Computed values

GaAl₂B₂P₅ [No. 160], lattice fixed to that of GaAl₂B₂As₅ by PBEsol+D3(BJ) -> calculated band gap 0.8 eV
Mo₂IrCo₅ [No. 38] by DFT-LDA -> density of states within about 0.2 eV of the Fermi level 1.099 states/eV per atom, largest spin moment on one atom 0.001 μB
Ag₂CuSbS₄ [No. 121] by LAK (remark: doubtful: it includes the strain energy of another functional's geometry) -> energy of formation -0.3 eV/atom
CsNa₂PSe₄ [No. 121] by AK13 -> hole mass (harmonic mean over directions) 2.263 m_e
LaNbB₄ [No. 191] by TM -> density of states within about 0.2 eV of the Fermi level 0.158 states/eV per atom
Mg₄CdS₃Se₂ [No. 160] by PET-MAD-S 1.6 (machine-learned potential) -> bulk modulus 74 GPa
Ca3Cd4In2 [C2/m] by PET-OMAD-S (machine-learned potential) -> lowest optical phonon at the zone centre (negative if imaginary) 18.69 cm⁻¹
Cd2HgBeTe4 [Cm] by GLLB-SC -> mean electron mass 0.09 m_e
Rb₄CuAu₃O₈ [No. 8], at p = 0.5 GPa by DFT (r2SCAN) (remark: doubtful: two programs disagree under PBEsol) -> calculated smallest direct gap 0.995 eV
C₁₀H₈Br₂F₂Sb₂Pt [No. 2] by sX-LDA -> calculated smallest direct gap 0.802 eV
Pt₂Ni₃Sn₄ [No. 156] by r²SCAN-L -> density of states within about 0.2 eV of the Fermi level 0.470 states/eV per atom
Co₂Pt₂Cu₃ [No. 160] by GAM -> net moment 0.5 μB/atom
In₂Al₅As₄P₃ [No. 160] by GFN1-xTB (tight binding) -> volume 23 Å³/atom
Pt₅CdSi [No. 123] by PET-OMat-S (machine-learned potential) (remark: without LO-TO splitting) -> top optical phonon 346 cm-1
A15 V₃Ir [No. 223], (110) plane strained biaxially by -2.4% by DFT (PBEsol) -> energy relative to the unstrained cell 22.84 meV/atom, mean in-plane stress, positive in tension -11.61 GPa
Er2Pt2In [P4/mbm] by SevenNet-0 (machine-learned potential) -> lowest optical phonon at the zone centre (negative if imaginary) 37.30 cm⁻¹